Relaxed structures from a DFT study of interstitial O near the interface of amorphous HfO2 on amorphous In3GaZn2O8

They can include metastable forms and reference structures, such as a clean host or a free molecule. Learned potentials proposed many of the starting structures, and made any amorphous part.

A periodic cell (Ga10Hf40In30O161Zn20, charge -2), relaxed in r2SCAN:
261
Lattice="11 0 0 0 11 0 0 0 26.6804" pbc="T T T"
In 1.89 9.154 0.18
O 4.366 5.671 0.324
O 4.225 0.12 0.551
O 3.653 8.248 0.723
Ga 0.8 4.057 0.77
In 9.571 1.791 0.953
O 10.486 5.426 0.951
Zn 4.906 1.835 1.097
O 0.52 7.754 1.128
O 6.853 9.786 1.347
O 6.974 5.351 1.469
Zn 6.91 7.54 1.507
O 8.878 7.467 1.635
O 0.962 10.284 1.658
In 10.052 9.32 1.814
O 0.473 2.636 1.99
O 1.934 5.04 1.965
In 3.745 6.508 2.08
In 4.818 9.656 2.06
O 9.366 0.211 2.415
Zn 5.832 4.128 2.377
In 8.844 5.353 2.377
Ga 0.777 6.442 2.449
In 1.754 0.969 2.49
O 3.395 2.219 2.483
O 6.03 2.269 2.698
O 8.996 3.236 2.679
O 5.41 7.662 2.877
Zn 7.514 10.747 2.894
O 3.176 10.442 3.208
Zn 2.906 3.868 3.345
O 2.236 7.225 3.33
O 4.531 5.028 3.484
O 10.504 5.931 3.674
Zn 4.535 1.185 3.84
Zn 7.617 2.421 3.812
O 5.78 10.666 3.81
O 10.805 9 3.879
In 10.819 3.356 3.99
In 1.88 9.096 4.008
O 8.258 9.258 4.181
O 0.56 1.237 4.302
O 7.867 5.861 4.318
In 9.289 7.504 4.625
In 9.904 10.821 4.623
In 5.616 6.468 4.746
O 8.163 0.873 4.831
O 1.722 3.841 4.872
O 3.459 1.389 5.423
O 7.004 3.127 5.539
In 6.635 9.686 5.523
O 9.713 3.768 5.663
Ga 7.968 4.708 5.865
O 3.753 6.801 5.905
O 6.597 7.738 6.06
O 1.927 9.08 6.057
In 1.502 1.391 6.224
In 2.503 5.159 6.309
O 6.145 5.269 6.437
O 4.694 9.722 6.544
O 10.735 0.041 6.577
O 9.857 8.011 6.55
Ga 4.192 0.46 6.841
In 7.654 1.511 6.778
Ga 3.458 8.372 6.803
Zn 5.434 3.511 6.918
Zn 0.312 9.169 7.088
O 7.596 10.463 7.211
O 5.586 1.523 7.326
O 3.676 4.042 7.543
O 8.703 5.381 7.465
O 0.935 5.594 7.537
In 10.458 4.056 7.687
Zn 6.181 6.702 7.726
O 2.67 0.482 7.862
O 0.773 2.379 7.932
Ga 9.044 7.13 7.911
O 9.008 2.333 8.098
In 10.272 0.591 8.581
O 3.007 8.107 8.602
O 7.526 7.752 8.779
O 6.223 3.658 8.921
O 0.558 9.767 8.95
Zn 1.351 6.693 9.084
In 7.043 9.902 9.135
O 10.304 7.057 9.261
Zn 5.472 1.52 9.359
Zn 2.071 2.119 9.368
In 4.366 4.467 9.51
O 5.35 6.424 9.539
In 2.676 10.055 9.462
O 4.88 10.531 9.619
O 7.271 1.043 9.81
In 8.02 3.364 9.785
O 10.018 4.278 9.818
O 9.113 10.053 9.788
O 3.928 2.473 9.922
O 2.729 5.676 10.21
Ga 10.505 8.79 10.304
O 10.442 1.276 10.519
In 3.829 7.401 10.604
O 2.259 0.574 10.772
Ga 9.774 5.949 10.791
O 1.151 7.795 10.809
In 6.998 7.102 10.861
O 7.965 5.29 11.147
O 6.506 9.097 11.104
O 1.621 3.07 11.183
In 8.602 0.589 11.328
O 9.115 7.686 11.359
In 10.605 3.092 11.65
O 3.432 9.169 11.553
Ga 5.067 10.192 11.552
O 8.491 2.724 11.799
Zn 0.735 0.399 11.867
In 3.537 1.977 11.948
O 4.025 4.092 12.133
In 2.046 4.895 12.074
O 10.815 9.704 12.113
O 10.846 5.279 12.187
O 5.393 0.925 12.285
O 5.27 6.804 12.372
In 1.371 8.348 12.799
Zn 8.085 4.297 12.906
O 8.024 10.653 13.046
In 9.12 8.782 13.139
O 10.771 1.506 13.171
Ga 4.992 5.171 13.206
O 2.261 6.494 13.456
O 2.586 1.009 13.577
O 5.152 9.848 13.632
O 6.415 4.184 13.767
O 1.203 3.907 13.935
Zn 5.803 8.027 13.88
O 10.684 7.573 13.95
O 7.66 7.69 14.06
Hf 6.338 0.4 14.197
Zn 3.363 10.386 14.347
O 9.26 4.647 14.403
Hf 0.078 5.658 14.392
Zn 9.78 0.711 14.726
Hf 1.173 2.053 14.686
O 2.253 8.784 14.707
O 4.346 5.336 14.968
O 5.227 1.952 15.074
O 8.066 0.436 15.401
Hf 3.124 6.973 15.383
O 0.473 10.936 15.388
Zn 8.312 6.726 15.541
O 4.902 7.979 15.638
O 10.424 2.419 15.688
Hf 5.837 3.92 15.731
O 1.534 5.836 15.949
O 5.817 10.746 16.137
O 2.465 2.408 16.215
O 10.038 5.989 16.265
O 3.103 10.756 16.298
O 7.509 2.829 16.351
Hf 9.277 3.903 16.401
O 6.976 5.461 16.368
Hf 1.369 9.741 16.664
Hf 4.349 1.234 16.82
O 7.663 7.954 17.04
Hf 5.821 8.93 17.168
Hf 7.81 0.943 17.318
O 4.683 3.424 17.318
O 2.517 7.843 17.306
O 10.813 8.309 17.396
O 0.137 4.111 17.602
Hf 0.654 6.44 17.701
O 9.499 10.685 17.667
Hf 2.018 3.331 17.908
O 8.636 4.651 18.201
O 5.952 1.278 18.27
O 9.243 2.073 18.26
Hf 7.088 6.021 18.337
O 5.316 7.373 18.395
Hf 9.047 8.81 18.35
O 4.519 9.89 18.514
O 7.242 10.04 18.508
O 1.307 10.674 18.469
O 3.373 1.896 18.662
O 2.211 5.174 18.743
O 0.899 2.137 19.119
Hf 10.504 0.557 19.233
O 6 4.804 19.34
Hf 5.258 2.985 19.413
Hf 10.051 3.675 19.421
Hf 3.622 8.147 19.351
O 10.686 5.876 19.502
O 8.355 7.176 19.481
O 1.503 7.705 19.735
O 10.02 9.468 20.033
Hf 5.95 10.696 20.045
Hf 2.527 0.659 20.078
O 6.846 2.374 20.462
O 4.538 1.022 20.701
O 9.822 1.93 20.702
O 8.715 4.479 20.727
Hf 1.553 5.774 20.652
O 3.662 6.598 20.672
O 2.752 9.69 20.723
O 5.14 9.028 20.884
O 0.668 0.17 20.986
O 0.486 4.013 21.013
O 4.326 3.655 21.121
Hf 9.325 6.324 21.143
Hf 0.753 9.064 21.215
O 7.378 10.634 21.404
O 2.314 1.92 21.7
O 0.141 6.954 21.891
Hf 7.508 3.406 21.972
Hf 0.315 2.159 22.059
O 8.097 7.62 22.068
Hf 4.452 5.453 22.195
O 6.465 5.135 22.358
O 2.31 5.579 22.519
Hf 4.168 2.122 22.638
Hf 3.995 9.049 22.585
Hf 8.361 9.535 22.656
O 2.053 8.486 22.815
O 10.372 9.393 22.846
O 8.9 5.387 23.066
O 4.179 10.991 23.065
O 6.201 2.256 23.226
O 4.988 7.281 23.215
O 8.903 2.606 23.275
O 0.436 0.794 23.621
O 4.081 4.012 23.603
O 0.439 3.309 23.786
Hf 7.28 6.577 23.774
Hf 1.39 6.794 23.839
O 7.399 8.645 24.206
O 8.694 10.882 24.278
O 3.233 1.867 24.588
Hf 9.695 4.21 24.554
Hf 7.549 1.632 24.697
O 3.969 9.057 24.767
Hf 10.742 10.248 24.759
O 10.995 5.825 24.939
O 5.813 5.673 24.97
O 2.888 6.245 25.015
O 6.09 0.123 25.093
Hf 4.006 0.041 25.179
Hf 1.114 1.94 25.198
O 0.575 8.323 25.229
O 8.012 3.473 25.472
O 8.475 6.219 25.465
O 1.927 10.737 25.464
Hf 3.86 4.232 25.582
Hf 4.626 7.29 25.592
Hf 7.396 9.832 26.025
O 10.768 0.714 26.179
O 10.585 3.192 26.207
O 2.158 3.458 26.314
Zn 6.784 4.662 26.349
Hf 10.084 7.074 26.337
O 9.41 9.18 26.304
O 5.295 3.148 26.442
O 6.292 8.063 26.381
O 7.95 0.941 26.6

A periodic cell (Ga10Hf40In30O161Zn20), relaxed in r2SCAN:
261
Lattice="11 0 0 0 11 0 0 0 26.6804" pbc="T T T"
In 1.754 9.236 0.236
O 4.379 5.734 0.315
O 5.078 10.982 0.505
Ga 0.84 4.066 0.734
O 3.505 8.257 0.72
O 10.515 5.379 0.915
In 9.631 1.821 0.955
Zn 5.075 1.839 1.072
O 0.452 7.754 1.094
O 7.015 5.321 1.449
Zn 6.943 7.44 1.501
O 7.428 9.647 1.481
O 8.899 7.339 1.574
In 9.648 9.379 1.8
In 1.88 0.942 1.949
O 0.579 2.6 1.911
O 0.725 10.198 1.853
O 1.973 5.027 1.956
In 4.874 9.496 1.966
In 3.678 6.497 2.079
Zn 7.236 0.389 2.32
O 3.564 2.15 2.401
Zn 5.912 4.081 2.372
In 8.888 5.274 2.361
Ga 0.773 6.431 2.369
O 9.249 0.383 2.49
O 6.43 2.247 2.495
O 9.132 3.203 2.762
O 5.387 7.599 2.805
O 3.137 10.413 2.92
Zn 2.996 3.779 3.287
O 2.146 7.32 3.273
O 4.594 4.973 3.427
O 10.585 5.848 3.649
O 5.763 10.717 3.553
In 1.587 9.237 3.7
Zn 4.221 0.872 3.83
O 10.414 9.073 3.878
Zn 7.743 2.441 3.962
In 10.969 3.369 3.993
O 0.649 1.274 4.27
O 7.941 5.73 4.288
O 7.753 8.525 4.274
In 9.934 0.07 4.536
In 5.625 6.461 4.675
In 9.444 7.321 4.684
O 1.844 3.903 4.803
O 8.013 0.715 4.946
O 6.945 7.951 5.438
In 6.582 10.03 5.359
O 3.47 1.359 5.483
O 7.036 3.107 5.655
O 9.772 3.699 5.652
O 3.763 6.873 5.716
O 1.849 9.269 5.769
Ga 8.052 4.676 5.857
In 1.505 1.228 6.226
In 2.549 5.225 6.254
O 6.237 5.432 6.378
O 4.697 9.735 6.368
O 10.654 0.051 6.536
O 9.896 7.967 6.575
Ga 3.342 8.457 6.556
Ga 4.205 0.437 6.915
Zn 5.453 3.574 6.887
In 7.621 1.469 6.955
Zn 0.338 9.195 6.997
O 7.462 10.396 7.215
O 5.546 1.577 7.405
O 3.761 4.191 7.53
O 8.762 5.347 7.458
O 0.951 5.565 7.476
In 10.527 4.003 7.685
O 2.679 0.344 7.906
O 0.821 2.297 7.927
Ga 9.107 7.085 7.946
O 9.055 2.347 8.103
Zn 6.357 6.055 8.172
O 2.831 8.103 8.3
In 10.293 0.589 8.571
O 6.306 4.077 8.818
O 7.497 7.576 8.751
O 0.483 9.773 8.88
Zn 1.434 6.741 8.984
In 7 9.7 9.094
O 10.377 7.038 9.29
Zn 5.399 1.328 9.424
Zn 2.107 1.964 9.356
In 2.621 9.827 9.522
In 4.288 4.468 9.571
O 4.941 10.398 9.592
O 7.263 1.206 9.717
O 9.033 10.037 9.735
In 7.987 3.365 9.777
O 10.015 4.257 9.811
O 5.251 6.433 9.818
O 3.966 2.448 9.896
O 2.621 5.657 10.233
Ga 10.49 8.807 10.267
O 10.411 1.214 10.525
O 2.291 0.474 10.747
O 1.306 8.012 10.722
Ga 9.776 5.922 10.79
In 6.983 7.078 11.001
In 3.733 7.217 11.08
O 1.632 2.98 11.192
O 7.978 5.271 11.175
O 6.619 9.108 11.163
In 8.513 0.568 11.26
O 9.139 7.673 11.343
In 10.586 3.045 11.601
O 3.519 9.171 11.598
Ga 5.127 10.143 11.569
O 8.476 2.698 11.785
Zn 0.745 0.395 11.854
In 3.542 1.933 11.937
O 4.039 4.091 12.088
In 2.011 4.808 12.112
O 10.787 9.703 12.084
O 5.417 0.903 12.236
O 10.848 5.254 12.187
O 5.364 6.783 12.533
In 1.333 8.361 12.795
Zn 8.041 4.23 12.912
O 8.052 10.701 13.05
In 9.117 8.803 13.114
O 10.803 1.518 13.161
O 2.561 6.6 13.205
Ga 4.968 5.121 13.26
O 2.597 1.007 13.576
O 5.193 9.864 13.675
O 6.383 4.117 13.797
O 10.698 7.522 13.889
O 1.215 3.94 13.964
Zn 5.854 8.056 13.983
O 7.705 7.7 14.071
Hf 6.35 0.43 14.22
Zn 3.37 10.38 14.339
O 9.191 4.61 14.419
Hf 10.97 5.607 14.389
Zn 9.77 0.728 14.686
Hf 1.172 2.044 14.696
O 2.231 8.783 14.685
O 4.306 5.308 15.001
O 5.195 1.943 15.094
Hf 3.131 7 15.35
O 8.069 0.451 15.403
O 0.473 10.953 15.384
Zn 8.281 6.719 15.568
O 10.421 2.434 15.673
O 4.891 7.986 15.676
Hf 5.81 3.91 15.771
O 1.484 5.925 15.845
O 2.456 2.39 16.23
O 5.845 10.771 16.177
O 9.996 5.968 16.266
O 3.108 10.734 16.293
O 7.476 2.82 16.382
Hf 9.249 3.877 16.435
O 6.941 5.464 16.386
Hf 1.358 9.749 16.668
Hf 4.336 1.216 16.848
O 7.644 7.957 17.047
Hf 5.814 8.947 17.201
Hf 7.79 0.934 17.326
O 4.649 3.423 17.349
O 2.509 7.84 17.296
O 10.804 8.303 17.376
O 0.141 4.123 17.595
Hf 0.65 6.433 17.668
O 9.485 10.698 17.661
Hf 2.025 3.329 17.916
O 8.625 4.66 18.221
O 5.942 1.287 18.312
O 9.24 2.092 18.254
Hf 9.044 8.821 18.334
Hf 7.075 6.033 18.352
O 5.308 7.398 18.427
O 4.494 9.913 18.526
O 7.229 10.042 18.522
O 1.293 10.68 18.474
O 3.362 1.889 18.677
O 2.193 5.196 18.723
O 0.895 2.146 19.125
Hf 10.488 0.573 19.232
Hf 5.24 3.008 19.438
Hf 10.056 3.687 19.433
O 5.981 4.827 19.353
Hf 3.596 8.156 19.352
O 10.683 5.879 19.508
O 8.35 7.2 19.49
O 1.482 7.724 19.736
O 10.015 9.493 19.998
Hf 5.912 10.712 20.04
Hf 2.507 0.674 20.087
O 6.83 2.438 20.5
Hf 1.534 5.786 20.645
O 4.524 1.046 20.726
O 9.828 1.95 20.711
O 8.723 4.507 20.735
O 3.627 6.599 20.659
O 2.726 9.707 20.728
O 5.103 9.051 20.912
O 0.643 0.188 21.006
O 0.496 3.999 21.038
O 4.283 3.696 21.132
Hf 9.305 6.354 21.138
Hf 0.708 9.078 21.193
O 7.346 10.672 21.391
O 2.306 1.927 21.714
O 0.111 6.983 21.886
Hf 7.502 3.475 21.99
Hf 0.324 2.149 22.08
O 8.039 7.619 22.09
Hf 4.412 5.497 22.204
O 6.427 5.199 22.377
O 2.275 5.633 22.538
Hf 4.16 2.152 22.643
Hf 3.919 9.128 22.58
Hf 8.214 9.532 22.668
O 1.976 8.559 22.817
O 10.23 9.403 22.794
O 4.201 0.029 23.108
O 8.878 5.373 23.081
O 6.2 2.356 23.253
O 8.909 2.613 23.281
O 4.82 7.364 23.269
O 4.057 4.058 23.619
O 0.618 0.67 23.719
O 0.446 3.252 23.811
Hf 7.28 6.583 23.794
Hf 1.372 6.863 23.83
O 7.283 8.643 24.271
O 8.628 10.919 24.253
Hf 9.734 4.208 24.546
O 3.236 1.844 24.552
Hf 7.539 1.704 24.681
Hf 10.52 10.249 24.69
O 6.147 0.187 24.921
O 10.954 5.901 24.908
O 3.761 9.191 24.855
O 5.782 5.786 24.988
O 2.826 6.305 25.058
Hf 4.141 0.115 25.246
O 0.597 8.502 25.227
Hf 1.186 1.893 25.259
O 8.054 3.507 25.498
O 8.424 6.244 25.492
Hf 3.881 4.304 25.591
Hf 4.523 7.377 25.583
Hf 7.292 9.886 26.084
O 10.856 0.571 26.195
O 10.609 3.116 26.194
O 9.304 9.146 26.22
O 2.183 3.504 26.273
Zn 6.802 4.723 26.31
O 5.312 3.156 26.383
Hf 10.046 7.109 26.352
O 2.402 0.31 26.488
O 7.945 0.953 26.64
O 6.069 8.271 26.577

A periodic cell (Ga10Hf40In30O161Zn20), relaxed in r2SCAN:
261
Lattice="11 0 0 0 11 0 0 0 26.6804" pbc="T T T"
O 4.336 5.754 0.327
In 1.705 9.276 0.262
O 5.029 0.041 0.509
Ga 0.834 4.104 0.728
O 3.452 8.271 0.715
O 10.499 5.406 0.906
In 9.619 1.858 0.954
Zn 4.978 1.905 1.066
O 0.409 7.786 1.115
O 6.991 5.347 1.42
Zn 6.904 7.443 1.44
O 7.428 9.656 1.457
O 8.858 7.362 1.594
In 9.598 9.418 1.81
O 0.542 2.654 1.899
In 4.804 9.52 1.923
O 0.673 10.21 1.903
O 1.934 5.051 1.993
Zn 7.197 0.474 2.129
In 1.798 0.975 2.069
In 3.653 6.52 2.108
In 8.867 5.288 2.332
O 3.508 2.186 2.407
Zn 5.89 4.149 2.395
Ga 0.727 6.462 2.396
O 9.215 0.438 2.498
O 6.369 2.305 2.468
O 9.099 3.222 2.749
O 5.37 7.641 2.769
O 3.092 10.428 2.946
Zn 3.005 3.823 3.316
O 2.108 7.343 3.288
O 5.756 10.756 3.425
O 4.588 5.032 3.46
O 10.515 5.902 3.664
In 1.519 9.246 3.722
Zn 4.235 0.898 3.784
Zn 7.687 2.439 3.915
O 10.249 9.117 3.91
In 10.963 3.43 3.962
O 0.693 1.314 4.187
O 7.899 5.649 4.243
In 9.928 0.159 4.566
In 5.781 6.575 4.662
In 9.254 7.385 4.684
O 1.849 3.882 4.848
O 7.923 0.692 4.9
O 7.29 8.112 4.859
In 6.584 9.957 5.156
O 3.562 1.407 5.464
O 7.037 3.127 5.638
O 9.781 3.643 5.642
O 3.868 6.887 5.688
O 1.869 9.19 5.754
Ga 8.093 4.667 5.853
In 1.597 1.378 6.175
In 2.623 5.259 6.237
O 4.75 9.729 6.265
O 6.329 5.521 6.378
O 10.892 0.125 6.454
Ga 3.386 8.45 6.526
O 9.944 7.911 6.555
Ga 4.271 0.424 6.87
In 7.67 1.495 6.902
Zn 5.509 3.591 6.872
Zn 0.337 9.204 6.948
O 8.688 10.554 7.114
O 7.236 10.171 7.232
O 5.632 1.531 7.398
O 8.829 5.335 7.443
O 3.828 4.2 7.509
O 1.026 5.567 7.469
In 10.583 4.011 7.677
O 2.757 0.342 7.872
O 0.891 2.344 7.909
Ga 9.16 7.072 7.953
O 9.08 2.377 8.092
Zn 6.395 6.061 8.192
O 2.904 8.1 8.283
In 10.249 0.533 8.507
O 6.348 4.056 8.796
O 7.559 7.549 8.795
O 0.473 9.753 8.846
Zn 1.482 6.738 8.978
Zn 2.146 1.939 9.333
O 10.419 7.013 9.303
In 7.041 9.643 9.266
Zn 5.447 1.276 9.418
In 2.632 9.819 9.483
In 4.327 4.44 9.567
O 4.979 10.347 9.644
O 7.319 1.094 9.691
In 8.03 3.339 9.755
O 10.061 4.246 9.805
O 5.299 6.4 9.837
O 4.021 2.415 9.88
O 9.048 9.961 9.87
O 2.668 5.645 10.233
Ga 10.529 8.773 10.274
O 10.455 1.191 10.462
O 2.325 0.45 10.722
O 1.349 8.01 10.694
Ga 9.811 5.89 10.794
In 7.021 7.012 11.06
In 3.779 7.209 11.071
O 1.681 2.959 11.177
O 8.013 5.211 11.177
In 8.583 0.557 11.286
O 6.598 9.026 11.277
O 9.169 7.613 11.372
In 10.632 3.018 11.558
O 3.513 9.142 11.65
Ga 5.119 10.112 11.624
Zn 0.772 0.371 11.822
O 8.509 2.668 11.756
In 3.57 1.911 11.925
O 4.07 4.06 12.083
In 2.046 4.788 12.109
O 10.834 9.675 12.092
O 5.44 0.882 12.248
O 10.886 5.219 12.185
O 5.377 6.746 12.553
In 1.382 8.345 12.786
Zn 8.07 4.178 12.915
O 10.819 1.497 13.128
In 9.151 8.779 13.116
O 8.095 10.687 13.073
O 2.573 6.574 13.219
Ga 4.987 5.083 13.267
O 2.61 0.983 13.56
O 5.206 9.852 13.703
O 6.409 4.083 13.803
O 10.737 7.497 13.882
O 1.246 3.915 13.961
Zn 5.875 8.038 13.987
O 7.727 7.68 14.067
Hf 6.366 0.422 14.233
Zn 3.376 10.364 14.348
O 9.213 4.59 14.415
Hf 10.997 5.584 14.382
Zn 9.776 0.705 14.665
Hf 1.184 2.021 14.682
O 2.247 8.763 14.697
O 4.319 5.281 15.003
O 5.203 1.928 15.101
O 8.079 0.456 15.411
Hf 3.145 6.978 15.353
O 0.477 10.931 15.372
Zn 8.295 6.704 15.569
O 10.431 2.416 15.656
O 4.905 7.964 15.68
Hf 5.82 3.896 15.778
O 1.5 5.899 15.853
O 2.457 2.37 16.225
O 5.857 10.763 16.188
O 10.01 5.953 16.259
O 3.112 10.722 16.296
O 7.486 2.814 16.391
Hf 9.265 3.861 16.43
O 6.943 5.459 16.383
Hf 1.361 9.735 16.665
Hf 4.34 1.204 16.853
O 7.65 7.948 17.045
Hf 5.82 8.935 17.204
Hf 7.793 0.926 17.332
O 4.649 3.411 17.349
O 2.514 7.828 17.303
O 10.806 8.293 17.374
O 0.141 4.108 17.594
Hf 0.65 6.422 17.664
O 9.487 10.691 17.663
Hf 2.026 3.319 17.908
O 8.63 4.654 18.216
O 5.945 1.281 18.321
O 9.247 2.085 18.254
Hf 7.08 6.024 18.349
Hf 9.046 8.815 18.334
O 5.311 7.393 18.434
O 4.495 9.908 18.526
O 7.231 10.031 18.527
O 1.292 10.672 18.473
O 3.362 1.881 18.676
O 2.188 5.184 18.724
O 0.899 2.14 19.127
Hf 10.49 0.568 19.233
O 5.981 4.821 19.348
Hf 3.592 8.153 19.348
Hf 5.237 3.004 19.442
Hf 10.053 3.683 19.436
O 10.679 5.875 19.506
O 8.347 7.196 19.491
O 1.477 7.722 19.739
O 10.011 9.49 20.001
Hf 5.908 10.709 20.04
Hf 2.504 0.672 20.087
O 6.826 2.444 20.509
Hf 1.527 5.784 20.641
O 3.621 6.593 20.65
O 4.52 1.046 20.727
O 9.829 1.947 20.713
O 8.718 4.507 20.736
O 2.724 9.704 20.726
O 5.1 9.055 20.921
O 0.642 0.185 21.009
O 0.49 3.998 21.04
O 4.277 3.698 21.132
Hf 9.295 6.355 21.139
Hf 0.703 9.078 21.19
O 7.347 10.682 21.385
O 2.301 1.928 21.713
O 0.098 6.988 21.887
Hf 7.49 3.487 21.995
Hf 0.322 2.149 22.083
O 8.032 7.624 22.092
Hf 4.397 5.503 22.202
O 6.41 5.208 22.38
O 2.26 5.647 22.536
Hf 4.147 2.158 22.646
Hf 3.907 9.141 22.582
Hf 8.206 9.539 22.663
O 1.961 8.571 22.819
O 10.218 9.415 22.798
O 4.188 0.041 23.11
O 8.855 5.375 23.086
O 6.186 2.368 23.26
O 8.889 2.615 23.286
O 4.797 7.371 23.271
O 4.036 4.066 23.615
O 0.605 0.68 23.731
O 0.435 3.257 23.811
Hf 7.258 6.593 23.796
Hf 1.346 6.877 23.822
O 7.262 8.654 24.261
O 8.603 10.926 24.267
Hf 9.728 4.207 24.539
O 3.213 1.852 24.556
Hf 7.511 1.718 24.688
Hf 10.504 10.258 24.692
O 3.741 9.204 24.85
O 6.125 0.196 24.929
O 10.926 5.918 24.903
O 5.753 5.803 24.996
O 2.798 6.31 25.051
O 0.58 8.513 25.235
Hf 4.111 0.127 25.255
Hf 1.173 1.896 25.28
O 8.048 3.516 25.506
O 8.395 6.284 25.496
Hf 3.859 4.328 25.584
Hf 4.48 7.39 25.581
Hf 7.284 9.885 26.057
O 10.821 0.58 26.205
O 10.6 3.135 26.189
O 9.288 9.155 26.21
O 5.295 3.169 26.348
O 2.168 3.525 26.276
Zn 6.772 4.716 26.298
Hf 10.029 7.128 26.351
O 2.361 0.32 26.494
O 6.021 8.313 26.56
O 7.908 0.971 26.669
